Simulation summary

We ran HSE06+D3 on Na2PdSe2 [Cmc21] and found that its formation energy from the elements is -0.98 eV atom⁻¹.
When the copper scandium tin sulfide CuScSnS<sub>3</sub> [Pnma, orthorhombic] is calculated with HSE06, the formation energy from the elements is -1.09 eV atom⁻¹.
We ran r2SCAN on the strontium tin phosphide SrSnP [P4/nmm, tetragonal] and found that its formation energy from the elements is -0.87 eV atom⁻¹.
We ran r2SCAN on Ni<sub>7</sub>PdSn<sub>8</sub> intermetallic [P-1, triclinic] and found that its formation energy from the elements is -0.24 eV atom⁻¹.
We ran r2SCAN on Mg<sub>3</sub>Ge<sub>9</sub>B<sub>36</sub>C [R3m, rhombohedral] and found that its formation energy from the elements is -0.09 eV atom⁻¹.
We ran r2SCAN on Li<sub>2</sub>ZnSiO<sub>4</sub> [Pmn2<sub>1</sub>, orthorhombic] and found that its formation energy from the elements is -2.50 eV atom⁻¹.
We ran r2SCAN on Ba<sub>2</sub>IrAu intermetallic [P2<sub>1</sub>/m, monoclinic] and found that its formation energy from the elements is -0.52 eV atom⁻¹.
We ran r2SCAN on the beryllium zinc tin arsenide BeZnSn<sub>2</sub>As<sub>4</sub> [I-4, tetragonal] and found that its formation energy from the elements is -0.25 eV atom⁻¹.
When Hg4BeSe5 [I-4] is calculated with r2SCANh, the formation energy from the elements is -0.41 eV atom⁻¹.
We ran r2SCAN+rVV10 on the cesium magnesium aluminum fluoride CsMgAlF<sub>6</sub> [Imma, orthorhombic] and found that its formation energy from the elements is -3.80 eV atom⁻¹.
When the thorium iridium telluride Th<sub>3</sub>IrTe<sub>2</sub> [C2/m, monoclinic] is calculated with r2SCAN+rVV10, the formation energy from the elements is -1.29 eV atom⁻¹.
We ran r2SCAN on Sc<sub>5</sub>Ni<sub>2</sub> intermetallic [C2/c, monoclinic] and found that its formation energy from the elements is -0.28 eV atom⁻¹.
When the mercury beryllium sulfide HgBeS<sub>2</sub> [I-42d, tetragonal] is calculated with HSE06, the formation energy from the elements is -0.68 eV atom⁻¹.
When the tin telluride Sn<sub>2</sub>Te<sub>3</sub> [R-3, rhombohedral] is calculated with rev-vdW-DF2, the formation energy from the elements is -0.05 eV atom⁻¹.
We ran r2SCAN on the potassium silver selenide KAgSe [P4/nmm, tetragonal] and found that its formation energy from the elements is -0.80 eV atom⁻¹.
When NdBrF<sub>2</sub> [R-3m, rhombohedral] is calculated with r2SCAN+rVV10, the formation energy from the elements is -3.76 eV atom⁻¹.
We ran HSE06 on Cs10Mo6N15 [R-3c] and found that its formation energy from the elements is -0.40 eV atom⁻¹.
We ran r2SCAN on Ca<sub>3</sub>La<sub>3</sub>Au<sub>4</sub> intermetallic [Amm2, orthorhombic] and found that its formation energy from the elements is -0.73 eV atom⁻¹.
When LaBiO3 [R3c] is calculated with r2SCAN, the formation energy from the elements is -2.45 eV atom⁻¹.
We ran r2SCAN on ZnIn<sub>2</sub>SeS<sub>3</sub> [P1, triclinic] and found that its formation energy from the elements is -0.80 eV atom⁻¹.
We ran r2SCAN+rVV10 on Cu3NbTe2Se2 [Cmm2] and found that its formation energy from the elements is -0.45 eV atom⁻¹.
When KCu2NbSe4 [Ama2] is calculated with r2SCAN, the formation energy from the elements is -0.87 eV atom⁻¹.
When Y<sub>5</sub>AsS<sub>4</sub> [Immm, orthorhombic] is calculated with r2SCAN, the formation energy from the elements is -2.19 eV atom⁻¹.
We ran r2SCAN+rVV10 on the ruthenium molybdenum selenide RuMo<sub>2</sub>Se<sub>4</sub> [P1, triclinic] and found that its formation energy from the elements is -0.62 eV atom⁻¹.
When the cesium cadmium tin telluride Cs<sub>2</sub>CdSnTe<sub>4</sub> [I-42m, tetragonal] is calculated with r2SCAN, the formation energy from the elements is -0.82 eV atom⁻¹.
We ran r2SCAN+rVV10 on the potassium barium silver telluride KBaAg<sub>2</sub>Te<sub>4</sub> [I4mm, tetragonal] and found that its formation energy from the elements is -0.87 eV atom⁻¹.
When V<sub>3</sub>BO<sub>6</sub> [Pnma, orthorhombic] is calculated with r2SCAN, the formation energy from the elements is -2.67 eV atom⁻¹.
When Y2Ni2Al [Immm] is calculated with r2SCAN, the formation energy from the elements is -0.52 eV atom⁻¹.
We ran r2SCAN+rVV10 on LiSb4Te7 [Cm] (no spin) and found that its formation energy from the elements is -0.18 eV atom⁻¹.
When Si<sub>3</sub>As<sub>2</sub>O<sub>9</sub> [P6<sub>3</sub>/m, hexagonal] is calculated with r2SCAN, the formation energy from the elements is -2.36 eV atom⁻¹.
When CaGa<sub>2</sub>Al<sub>2</sub> intermetallic [I4/mmm, tetragonal] is calculated with r2SCAN, the formation energy from the elements is -0.41 eV atom⁻¹.
When the lanthanum manganese ruthenium silicide La<sub>4</sub>Mn<sub>3</sub>RuSi<sub>4</sub> [P-4m2, tetragonal] is calculated with r2SCAN+rVV10, the formation energy from the elements is -0.65 eV atom⁻¹.